crystal & symmetry & case & theory & remark & result \\
\hline
In-doped Si (Fd-3m, 3.9×10²⁰ cm⁻³, 0.781 at.% substitutional In) & - & periodically repeated neutral dopants, lattice constants fixed at the undoped r2SCAN values, no SOC & r2SCAN & not checked against measurements & Fermi level position below the valence band maximum 0.156 eV; E_CBM − E_F 0.817 eV \\
Ta-site V in amorphous Ni50Ta50 & - & averaged over the different sites & r2SCAN & a learned potential made the glass & Bader charge on the V atom 0.68 e; V_Bader(V) 11.4 Å^3; atomic magnetic moment of V 1.10 μB; nearest-neighbour distance from V 2.43 Å \\
HCHO* → CH2* + O* on Mo(110) precovered with 2.9 (CH3)3CN/nm² & - & surface cell area 1.75 nm² & harmonic transition-state theory on rev-vdW-DF2 & this method missed its lab check on clean surfaces' barriers; any barrier to entering the layer is left out & base-10 logarithm of the reaction probability per incident gas molecule at 300 °C, if not blocked by the layer 0.0 \\
β-Ga2O3 & C2/m & Be on Ga's site next to Cl on O's site, in its lowest form at each charge & HSE06 & the spin is unsure; the supercell may bias an open shell's anisotropy; not checked against measurements & ε(+2/+1) − E_VBM at ΔV/V = -1.5% (hydrostatic) 0.340 eV; ε(+2/+1) − E_VBM at ΔV/V = +1.5% (hydrostatic) 0.342 eV; (+2/+1) charge transition level above the VBM at +2% biaxial strain in the (001) plane 0.050 eV; Fermi level above E_V at which the stable charge state changes between +2 and +1, at -1% strain under uniaxial stress along [100] 0.440 eV; Fermi level above E_V at which the stable charge state changes between +2 and +1, at +1% strain under uniaxial stress along [100] 0.235 eV \\
stack of two oppositely oriented GeI2 monolayers halfway between the AbC AcB and AbC BaC arrangements & - & stacking listed bottom to top, anions in uppercase & optB86b-vdW & not checked against measurements; sensitive to the choice of valence shells & stacking energy with respect to AbC AcB 17.15 meV per unit cell; interlayer distance between facing atomic planes 3.508 Å \\
amorphous Si3N4 with 4.3 F and 4.3 NH per nm² & - & etch step (*N)2(*NH)SiF + HF(g) + NH3(g) → (*N)2SiF2···*NH2 + NH3(g) (HF adding across the Si-N back bond (to *NH), with NH3 as the proton's relay), at the Si that starts bonded to F at 1.59, N at 1.69, N at 1.80 and N at 1.84 Å, 1.16 nm² cell & RPBE//r2SCAN+rVV10 & not checked against measurements; its edge-sharing tetrahedra may be unusually reactive; one patch of a glass that a learned potential made; one site of one small amorphous model; other bonds change too; the surface is metastable, as it has a lower form & reaction energy from separated reactants to separated products -2.61 eV; energy of the adsorbed products relative to the separated reactants -2.87 eV; energy required to desorb the volatile reaction product 0.25 eV \\
Zn2SnO4 & P4122 & Ir_Sn center, best-case growth conditions for incorporation, μ_Ir = 0 eV and μ_Sn = -2.76 eV with the elemental standard states as zero & r2SCAN with HSE06 band edges & not checked against measurements & ΔE_f(q = +2) with the Fermi energy at the VBM -2.15 eV; ΔE_f(q = +1) with the Fermi energy at the VBM -1.23 eV; ΔE_f(q = 0) with the Fermi energy at the VBM 0.50 eV; ΔE_f(q = -1) with the Fermi energy at the VBM 3.41 eV; formation energy with the Fermi level at midgap 0.40 eV \\
uncovered monoclinic WO3(001) & - & reaction WF6 → WF5* + F* (dissociative adsorption), 1.08 nm² surface cell & rev-vdW-DF2//r2SCAN+rVV10 & not checked against measurements & adsorption energy before reaction (negative if bound) -0.45 eV; energy of reaction, from isolated reactants to product -0.29 eV; energy change from the separated reactants to the product, at the best site located -0.57 eV \\